{"formula": "(110) Mn2IrGe surface", "sg": "F-43m", "case": "4.1 Å thick layer", "xc": "DFT-r2SCAN", "remark": "doubtful: it includes the strain energy of another functional's geometry", "surface energy [J m-2]": 0.75}
{"formula": "RuCuAl4", "sg": "I422", "case": "(100) surface, 5.9 Å film", "xc": "PET-OMat-S (machine-learned potential)", "surface energy [J m-2]": 1.56}
{"formula": "CaBi2", "sg": "Cmcm", "case": "(001) surface, 9.0 Å film", "xc": "revPBE+D3(BJ)", "surface energy [J m-2]": 0.92}
{"formula": "(100) Ga3PAs2 surface", "sg": "Imm2", "case": "5.9 Å thick layer", "xc": "DFT-PBEsol", "surface energy [J m-2]": 0.79}